Simulation summary

Within r²SCAN, rhombohedral CaRhSb2 (11-20) (#160) (4.3-Å-thick slab) is found to have an average nearest-neighbor distance ⟨d_NN⟩ of 2.711 Å, a film thickness measured between the outermost atomic centers of 3.131 Å and a minimum interatomic distance of 2.546 Å.

An isolated sheet of monoclinic Sb6Se2Te7 (#8) (2L) was studied in HSE06+D3, where its average nearest-neighbor distance ⟨d_NN⟩ equals 2.949 Å, its geometric thickness (center to center of the outermost atoms) equals 17.55 Å and its average spacing between adjacent layers equals 10.23 Å.

tetragonal ordered Ga0.2Al0.8As0.8Sb0.2 (100) (#119) (6.1-Å-thick slab) was studied in HSE, where its average nearest-neighbor distance ⟨d_NN⟩ equals 2.470 Å, its film thickness measured between the outermost atomic centers equals 4.863 Å and its minimum interatomic distance equals 2.438 Å.

trigonal Co4PdNi (11-20) (#156) (7.6-Å-thick slab) was studied in GGA-PBEsol, where its average nearest-neighbor distance ⟨d_NN⟩ equals 2.386 Å, its film thickness measured between the outermost atomic centers equals 6.949 Å and its minimum interatomic distance equals 2.338 Å.